Computed values

When Li₁₄P₂N₆O₃ [P3̄, #147] ((0001)-plane biaxial strain: +2.4%) is calculated with HSE06@PBE, the calculated smallest valence-to-conduction band gap at the same k-point is 5.283 eV. When Pb₆SSe₄Te [P3m1, #156] is calculated with DFT-r2SCAN, the atomic volume is 29.8 Å³/atom. When Si₄CSn₃ [R3m, #160] is calculated with MS1, the near-Fermi-level density of states (DOS, window half-width ≈ 0.2 eV) is 0.095 states/eV per atom. We ran DFT-PBEsol on GaMnTa [I4mm, #107] and found that its formation energy per atom is -0.13 eV per atom. When Ga₃Pd₂Gd [P6/mmm, #191] (constrained to the GdPd₂Al₃ lattice) is calculated with DFT-HSE06, the total magnetic moment per atom is 1.19 Bohr magnetons per atom. When Si₂S₃ [R3̄, #148] is calculated with vdW-DF2, the calculated smallest valence-to-conduction band gap at the same k-point is 0.967 eV. We ran r²SCAN+rVV10 on Co₄TiZrSc₂ [P4/mmm, #123] ((100)-plane biaxial strain: +2.4%) (remark: doubtful) and found that its total magnetic moment per atom is 0.28 Bohr magnetons per atom. We ran EAM (force field) on Co3Ni4Pt [P2/m] (remark: without LO-TO splitting) and found that its maximum zone-center phonon frequency (no LO-TO splitting) is 306 cm^-1. We ran vdW-DF2 on C₁₀H₁₆N₂O₂ [P1̄, #2] (at 1 GPa) (remark: doubtful) and found that its electron effective mass m* is 2.39 m_e. When C₁₂H₁₂Br₂Cl₂CuN₂ [P1̄, #2] ((001) plane strained biaxially by +3%, remaining dimensions unchanged) is calculated with rVV10, the max. atomic spin moment ms is 0.475 Bohr magnetons. When OsMg₆S₆O₂ [I4/mmm, #139] is calculated with PET-OMat-S (machine-learned potential), the atomic volume is 17.1 Å³/atom. We ran DFT (LDA) on ReSnS₄ [P2/m, #10] (constrained to the SnReSe₄ lattice) and found that its total magnetic moment per atom is 0.12 Bohr magnetons per atom.